Formula	Case	Method	Remark	Result
third transition state in the aqueous cleavage of the Si-H bond of Si(OSiH3)2(SiH3)-H (a cluster model of silicon's native oxide) by OH⁻ with N(CH3)4⁺	3 further explicit waters, etchant at 1 mol/L, its parts already together, associative path; at this point: H transfer	B3LYP-D4/C-PCM	-	Si(central)–H(leaving) bond length 3.420 Å; absolute value of the imaginary frequency 775 cm-1
the second transition state in the aqueous cleavage of the Si-H bond of SiH2(OH)-H by HF	3 further explicit waters, etchant at 1 mol/L, associative path; at this point: Si-H breaks and H transfer	B3LYP-D4/C-PCM	-	Si(central)–H(leaving) bond length 1.713 Å; absolute value of the imaginary frequency 994 cm-1
metathesis reaction SiH<sub>3</sub>Br + AlH<sub>3</sub> → SiH<sub>4</sub> + AlH<sub>2</sub>Br in the gas phase	-	ωB97X-D3(BJ)	-	d(Si–H) of the new bond in the first product 1.48 Å; Mayer bond order (MBO) of the newly formed Si–H bond in the first product 0.96; Si Hirshfeld charge (first product) 0.29 e; new Al–Br bond length in the second product 2.25 Å; Mayer bond order of the new Al-Br bond in the second product 1.18; charge on the aluminum centre in the second product by Hirshfeld partitioning 0.49 e
transition state in the aqueous cleavage of the Si-H bond of SiH3-H by acid hydrolysis with H3O⁺	3 further explicit waters, etchant at 1 mol/L, direct path with no adduct; at this point: Si-O forms, Si-H breaks and 3 H transfers	B3LYP-D4/C-PCM	-	Si(central)–H(leaving) bond length 1.706 Å; absolute value of the imaginary frequency 835 cm-1; length of the forming Si–O bond 1.964 Å; entering group–reaction centre–leaving group angle 177 degrees
transition state of the gas-phase ligand exchange MoH2Cp2 + SiCl4 → MoHCp2Cl + SiHCl3	reaction path with 2S+1 = 1	ωB97X-D3(BJ)	-	length of the forming Si–H bond 1.49 Å; forming-bond Si-H Mayer BO 0.74
first transition state in the aqueous oxidation of the Si-H bond of Si(SiH3)(OH)2-H (a cluster model of silicon) by peracetic acid with HF	3 further explicit waters, etchant at 1 mol/L, its parts already together, multistep oxidation; at this point: Si-O forms and 3 H transfers	B3LYP-D4/C-PCM	-	Si(central)–H(leaving) bond length 1.479 Å; absolute value of the imaginary frequency 443 cm-1; length of the forming Si–O bond 1.956 Å; entering group–reaction centre–leaving group angle 89 degrees
transition state in the aqueous oxidation of the Si-H bond of Si(SiH3)3-H (a cluster model of silicon) by HOCl	3 further explicit waters, etchant at 1 mol/L, one-step oxidation; at this point: Si-O forms, H-O forms, Si-H breaks, O-Cl breaks and H transfer	B3LYP-D4/C-PCM	-	Si(central)–H(leaving) bond length 1.568 Å; absolute value of the imaginary frequency 440 cm-1; length of the forming Si–O bond 1.813 Å; entering group–reaction centre–leaving group angle 63 degrees
the transition state in the aqueous oxidation of the Si-H bond of SiH3-H by peracetic acid with HF	3 further explicit waters, etchant at 1 mol/L, its parts already together, one-step oxidation; at this point: Si-O forms, H-O forms, Si-H breaks, O-O breaks and 4 H transfers	B3LYP-D4/C-PCM	-	Si(central)–H(leaving) bond length 1.578 Å; absolute value of the imaginary frequency 721 cm-1; length of the forming Si–O bond 1.841 Å; entering group–reaction centre–leaving group angle 59 degrees
the gas-phase oxidative addition CoCl2 + SiH2Cl2 → CoH(SiHCl2)Cl2	-	ωB97X-D3(BJ)	a species has a lower, rearranged form	Si···H distance for the cleaved bond in the product 4.42 Å; Mayer bond order between the formerly bonded Si and H atoms in the product 0.00; r(Co–Si) for the bond formed in the product 3.47 Å; Mayer bond order of the new Co-Si bond in the product 0.02; r(Co–H) for the bond formed in the product 1.45 Å; Mayer bond order of the new Co-H bond in the product 0.83